Calculated properties

When the Ni vacancy on Si-terminated fluorite NiSi2(111) (most stable termination, unreconstructed) is calculated with r2SCAN + transition-state theory with r2SCAN vibrations (remark: this method missed its lab check on pure metals' adatoms; a lower path may exist; a lower form of the defect may exist; this ideal face wouldn't be stable in equilibrium), the log10 of the defect's own diffusion coefficient in cm²/s at 300 °C is -18.0.
When V(Si) in titanium disilicide [Cmcm, orthorhombic] is calculated with PBEsol + transition-state theory with r2SCAN vibrations (remark: the same calculation in r2SCAN missed its lab check on diffusion in compounds), the log10 of the defect's own diffusion coefficient in cm²/s at 300 °C (along b) is -15.9.
We ran r2SCAN + transition-state theory with r2SCAN vibrations on a vacancy on the Si sublattice at the Pd-terminated (10-11) surface of Fe₂P-type Pd₂Si (most stable termination, unreconstructed) (remark: this method missed its lab check on pure metals' adatoms; the vibrations may not be converged with the k-points; a lower path may exist; a lower form of the defect may exist; the crystal distorts easily, so it may depend on the cell; may be far off, as the crystal is nearly unstable) and found that its log10 of the defect's own diffusion coefficient in cm²/s at 300 °C (along [010]) is -13.9, its log10 of the surface mass-transport diffusivity δD in cm³/s at 100 °C (along [010], stoichiometric crystal) is -33.9, its log10 of the surface mass-transport diffusivity δD in cm³/s at 300 °C (along [010], stoichiometric crystal) is -24.9 and its log10 of the surface mass-transport diffusivity δD in cm³/s at 400 °C (along [010], stoichiometric crystal) is -22.3.
When interstitial Al in Al3Zr [Pm-3m] is calculated with RPBE + transition-state theory with r2SCAN vibrations (remark: the same calculation in r2SCAN missed its lab check on diffusion in compounds; the barrier is too low for transition-state theory), the log10 of the defect's own diffusion coefficient in cm²/s at 300 °C is -3.0.
When the Si vacancy on Mo/Si-terminated A15 Mo3Si(211) (most stable termination, unreconstructed) is calculated with RPBE + transition-state theory with r2SCAN vibrations (remark: the same calculation in r2SCAN missed its lab check on pure metals' adatoms; a lower path may exist; this ideal face wouldn't be stable in equilibrium), the log10 of the defect's own diffusion coefficient in cm²/s at 300 °C (across [01-1]) is -18.1, the log10 of the surface mass-transport diffusivity δD in cm³/s at 100 °C (across [01-1], stoichiometric crystal) is -64.0, the log10 of the surface mass-transport diffusivity δD in cm³/s at 300 °C (across [01-1], stoichiometric crystal) is -44.7 and the log10 of the surface mass-transport diffusivity δD in cm³/s at 400 °C (across [01-1], stoichiometric crystal) is -39.4.
We ran RPBE + transition-state theory with r2SCAN vibrations on V(Hf) in hafnium monosilicide [Pnma, orthorhombic] (remark: the same calculation in r2SCAN missed its lab check on diffusion in compounds) and found that its log10 of the defect's own diffusion coefficient in cm²/s at 300 °C (along b) is -29.3.
We ran PBEsol + transition-state theory with r2SCAN vibrations on Hfᵢ in AlHf [Cmcm, orthorhombic] (remark: the same calculation in r2SCAN missed its lab check on diffusion in compounds; its lowest form is Hf on Al's site plus Al interstitial) and found that its log10 of the defect's own diffusion coefficient in cm²/s at 300 °C (along a) is -14.8.
We ran r2SCAN + transition-state theory with r2SCAN vibrations on the Si adatom on the Pt₂Si(110) surface terminated by Si atoms (bulk space group I4/mmm) (most stable termination, unreconstructed) (remark: this method missed its lab check on pure metals' adatoms; the barrier is too low for transition-state theory) and found that its log10 of the defect's own diffusion coefficient in cm²/s at 300 °C (along [-110]) is -4.8, its log10 of the surface mass-transport diffusivity δD in cm³/s at 100 °C (along [-110], stoichiometric crystal) is -35.5, its log10 of the surface mass-transport diffusivity δD in cm³/s at 300 °C (along [-110], stoichiometric crystal) is -26.9 and its log10 of the surface mass-transport diffusivity δD in cm³/s at 400 °C (along [-110], stoichiometric crystal) is -24.5.
We ran PBEsol + transition-state theory with r2SCAN vibrations on a vacancy on the Rh sublattice at the Si-terminated (011) surface of MnP-type RhSi (most stable termination, unreconstructed) (remark: the same calculation in r2SCAN missed its lab check on pure metals' adatoms; a lower path may exist) and found that its log10 of the defect's own diffusion coefficient in cm²/s at 300 °C (across [100]) is -19.4, its log10 of the surface mass-transport diffusivity δD in cm³/s at 100 °C (across [100], stoichiometric crystal) is -56.8, its log10 of the surface mass-transport diffusivity δD in cm³/s at 300 °C (across [100], stoichiometric crystal) is -39.7 and its log10 of the surface mass-transport diffusivity δD in cm³/s at 400 °C (across [100], stoichiometric crystal) is -35.0.
When the Hf vacancy on Al-terminated D022 Al3Hf(112) (most stable rearrangement of the surface atoms found with 1×1 periodicity) is calculated with r2SCAN + transition-state theory with r2SCAN vibrations (remark: this method missed its lab check on pure metals' adatoms; may not be converged with the cell's size; an unusually large prefactor, for which the harmonic approximation is untested), the log10 of the defect's own diffusion coefficient in cm²/s at 300 °C (along [11-1]) is -41.5, the log10 of the surface mass-transport diffusivity δD in cm³/s at 100 °C (along [11-1], stoichiometric crystal) is -75.4, the log10 of the surface mass-transport diffusivity δD in cm³/s at 300 °C (along [11-1], stoichiometric crystal) is -51.2 and the log10 of the surface mass-transport diffusivity δD in cm³/s at 400 °C (along [11-1], stoichiometric crystal) is -44.5.
When V(Hf) in dihafnium silicide [I4/mcm, tetragonal] is calculated with RPBE + transition-state theory with r2SCAN vibrations (remark: the same calculation in r2SCAN missed its lab check on diffusion in compounds), the log10 of the defect's own diffusion coefficient in cm²/s at 300 °C (along c) is -17.2.
We ran r2SCAN + transition-state theory with r2SCAN vibrations on the Al adatom on the Al₄Ca(101) surface terminated by Al atoms (bulk space group I4/mmm) (most stable termination, unreconstructed) (remark: this method missed its lab check on pure metals' adatoms; this ideal face wouldn't be stable in equilibrium) and found that its log10 of the defect's own diffusion coefficient in cm²/s at 300 °C (along [010]) is -6.8.
We ran PBEsol + transition-state theory with r2SCAN vibrations on Ir vacancy in IrSi [Pnma] (remark: the same calculation in r2SCAN missed its lab check on diffusion in compounds; the perfect crystal would probably distort at 0 K; a lower path may exist; the crystal distorts easily, so it may depend on the cell) and found that its log10 of the defect's own diffusion coefficient in cm²/s at 300 °C (along a) is -26.1.
We ran PBEsol + transition-state theory with r2SCAN vibrations on the Rh vacancy on Al-terminated CsCl-type RhAl(210) (ideal cut, lowest-energy termination) (remark: the same calculation in r2SCAN missed its lab check on pure metals' adatoms) and found that its log10 of the defect's own diffusion coefficient in cm²/s at 300 °C (along [001]) is -18.1, its log10 of the surface mass-transport diffusivity δD in cm³/s at 100 °C (along [001], stoichiometric crystal) is -47.7, its log10 of the surface mass-transport diffusivity δD in cm³/s at 300 °C (along [001], stoichiometric crystal) is -34.2 and its log10 of the surface mass-transport diffusivity δD in cm³/s at 400 °C (along [001], stoichiometric crystal) is -30.4.
When the silicon adatom on a (211)-oriented, Si-terminated surface of CuAl₂-structure Ta₂Si (unreconstructed surface) is calculated with RPBE + transition-state theory with r2SCAN vibrations (remark: the same calculation in r2SCAN missed its lab check on pure metals' adatoms; another, rearranged cut of this plane is lower; this ideal face wouldn't be stable in equilibrium), the log10 of the defect's own diffusion coefficient in cm²/s at 300 °C (along [-111]) is -11.9.
We ran r2SCAN + transition-state theory with r2SCAN vibrations on ruthenium-on-aluminum-site plus aluminum monovacancy pair in Al₃Ru₂ [I4/mmm, tetragonal] (remark: this method missed its lab check on diffusion in compounds; its lowest form is Ru vacancy plus 2 × Ru on Al's site; uses lower magnetic states in which it wasn't relaxed) and found that its log10 of the defect's own diffusion coefficient in cm²/s at 300 °C (in the basal plane) is -12.7.
We ran PBEsol + transition-state theory with r2SCAN vibrations on titanium-on-silicon-site plus silicon monovacancy pair in titanium monosilicide [Pnma, orthorhombic] (remark: the same calculation in r2SCAN missed its lab check on diffusion in compounds; a lower path may exist) and found that its log10 of the defect's own diffusion coefficient in cm²/s at 300 °C (along c) is -27.2.
When V(Al) in AlCu₃ [Pmmn, orthorhombic] (with b the longer of the a and b axes) is calculated with PBEsol + transition-state theory with r2SCAN vibrations (remark: the same calculation in r2SCAN missed its lab check on diffusion in compounds; its lowest form is Cu vacancy plus Cu on Al's site), the log10 of the defect's own diffusion coefficient in cm²/s at 300 °C (along a) is -12.8.
When Siᵢ in lutetium monosilicide [Cmcm, orthorhombic] is calculated with r2SCAN + transition-state theory with r2SCAN vibrations (remark: this method missed its lab check on diffusion in compounds), the log10 of the defect's own diffusion coefficient in cm²/s at 300 °C (along c) is -10.5.
When Coᵢ in cobalt monosilicide [P2₁3, cubic] is calculated with r2SCAN + transition-state theory with r2SCAN vibrations (remark: this method missed its lab check on diffusion in compounds), the log10 of the defect's own diffusion coefficient in cm²/s at 300 °C is -13.8.
When V(Os) in AlOs [Pm-3m, cubic] is calculated with r2SCAN + transition-state theory with r2SCAN vibrations (remark: this method missed its lab check on diffusion in compounds; uses lower magnetic states in which it wasn't relaxed), the log10 of the defect's own diffusion coefficient in cm²/s at 300 °C is -27.6.
We ran PBEsol + transition-state theory with r2SCAN vibrations on Siᵢ in palladium monosilicide [Pnma, orthorhombic] (remark: the same calculation in r2SCAN missed its lab check on diffusion in compounds; its lowest form is Si on Pd's site plus Pd interstitial) and found that its log10 of the defect's own diffusion coefficient in cm²/s at 300 °C (along c) is -7.6.
We ran RPBE + transition-state theory with r2SCAN vibrations on a single niobium atom adsorbed on the Si-terminated (10-11) facet of NbSi₂ in the C40 structure (most stable rearrangement of the surface atoms found with 1×1 periodicity) (remark: the same calculation in r2SCAN missed its lab check on pure metals' adatoms; its lowest form is Nb on Si's site plus Si adatom; a lower path may exist; this form of the face wouldn't be stable in equilibrium) and found that its log10 of the defect's own diffusion coefficient in cm²/s at 300 °C (across [010]) is -17.1, its log10 of the surface mass-transport diffusivity δD in cm³/s at 100 °C (across [010], stoichiometric crystal) is -47.6, its log10 of the surface mass-transport diffusivity δD in cm³/s at 300 °C (across [010], stoichiometric crystal) is -34.4 and its log10 of the surface mass-transport diffusivity δD in cm³/s at 400 °C (across [010], stoichiometric crystal) is -30.7.
When the Si adatom on Ru/Si-terminated CsCl-type RuSi(110) (ideal cut) is calculated with r2SCAN + transition-state theory with r2SCAN vibrations (remark: this method missed its lab check on pure metals' adatoms), the log10 of the defect's own diffusion coefficient in cm²/s at 300 °C (along [001]) is -6.8, the log10 of the surface mass-transport diffusivity δD in cm³/s at 100 °C (along [001], stoichiometric crystal) is -18.8, the log10 of the surface mass-transport diffusivity δD in cm³/s at 300 °C (along [001], stoichiometric crystal) is -16.0 and the log10 of the surface mass-transport diffusivity δD in cm³/s at 400 °C (along [001], stoichiometric crystal) is -15.2.
When the Al adatom on Al/Ni-terminated D513 Ni2Al3(01-11) (most stable termination, unreconstructed) is calculated with RPBE + transition-state theory with r2SCAN vibrations (remark: the same calculation in r2SCAN missed its lab check on pure metals' adatoms; this ideal face wouldn't be stable in equilibrium), the log10 of the defect's own diffusion coefficient in cm²/s at 300 °C (across [100]) is -6.7, the log10 of the surface mass-transport diffusivity δD in cm³/s at 100 °C (across [100], stoichiometric crystal) is -21.0, the log10 of the surface mass-transport diffusivity δD in cm³/s at 300 °C (across [100], stoichiometric crystal) is -17.0 and the log10 of the surface mass-transport diffusivity δD in cm³/s at 400 °C (across [100], stoichiometric crystal) is -15.8.
When the Al adatom on CuAl(100) (C2/m, Al/Cu termination) (ideally cut slab, termination of lowest surface energy, bulk cell with β = 125°) is calculated with RPBE + transition-state theory with r2SCAN vibrations (remark: the same calculation in r2SCAN missed its lab check on pure metals' adatoms; this ideal face wouldn't be stable in equilibrium), the log10 of the defect's own diffusion coefficient in cm²/s at 300 °C (along [0-10]) is -3.9, the log10 of the surface mass-transport diffusivity δD in cm³/s at 100 °C (along [0-10], stoichiometric crystal) is -17.5, the log10 of the surface mass-transport diffusivity δD in cm³/s at 300 °C (along [0-10], stoichiometric crystal) is -14.7 and the log10 of the surface mass-transport diffusivity δD in cm³/s at 400 °C (along [0-10], stoichiometric crystal) is -14.0.
When Cu_ad on fcc Cu(311) (unreconstructed surface) is calculated with PBEsol + transition-state theory with r2SCAN vibrations (remark: the same calculation in r2SCAN missed its lab check), the log10 of the defect's own diffusion coefficient in cm²/s at 300 °C (across [0-11]) is -9.5, the log10 of the surface mass-transport diffusivity δD in cm³/s at 100 °C (across [0-11]) is -25.4, the log10 of the surface mass-transport diffusivity δD in cm³/s at 300 °C (across [0-11]) is -19.5 and the log10 of the surface mass-transport diffusivity δD in cm³/s at 400 °C (across [0-11]) is -17.9.
When Scᵢ in ScAl₂ [Fd-3m, cubic] is calculated with r2SCAN + transition-state theory with r2SCAN vibrations (remark: this method missed its lab check on diffusion in compounds; its lowest form is Sc on Al's site plus Al interstitial; a lower path may exist), the log10 of the defect's own diffusion coefficient in cm²/s at 300 °C is -8.5.
We ran r2SCAN + transition-state theory with r2SCAN vibrations on the Zr vacancy on Si-terminated C49 ZrSi2(021) (ideal cut) (remark: this method missed its lab check on pure metals' adatoms; its lowest form is Si vacancy plus Si on Zr's site; a lower path may exist; a lower form of the defect may exist; another, rearranged cut of this plane is lower; this ideal face wouldn't be stable in equilibrium; an unusually large prefactor, for which the harmonic approximation is untested) and found that its log10 of the defect's own diffusion coefficient in cm²/s at 300 °C (across [100]) is -37.6, its log10 of the surface mass-transport diffusivity δD in cm³/s at 100 °C (across [100], stoichiometric crystal) is -76.2, its log10 of the surface mass-transport diffusivity δD in cm³/s at 300 °C (across [100], stoichiometric crystal) is -52.4 and its log10 of the surface mass-transport diffusivity δD in cm³/s at 400 °C (across [100], stoichiometric crystal) is -45.8.
We ran r2SCAN + transition-state theory with r2SCAN vibrations on Cu-Al divacancy in CuAl2 [I4/mcm] (remark: this method missed its lab check on diffusion in compounds) and found that its log10 of the defect's own diffusion coefficient in cm²/s at 300 °C (along c) is -7.4.
We ran PBEsol + transition-state theory with r2SCAN vibrations on the Ni adatom on Si-terminated MnP-type NiSi(101) (top atoms shifted to the lowest form found in the cut's own cell) (remark: the same calculation in r2SCAN missed its lab check on pure metals' adatoms; may depend on the cell's size; this form of the face wouldn't be stable in equilibrium) and found that its log10 of the defect's own diffusion coefficient in cm²/s at 300 °C (across [010]) is -13.8.
When Cu on Al's site paired with one Al vacancy in Cu2Al3 [P-3m1] is calculated with RPBE + transition-state theory with r2SCAN vibrations (remark: the same calculation in r2SCAN missed its lab check on diffusion in compounds; its lowest form is Cu vacancy plus 2 × Cu on Al's site; a lower path may exist), the log10 of the defect's own diffusion coefficient in cm²/s at 300 °C (in the basal plane) is -11.7.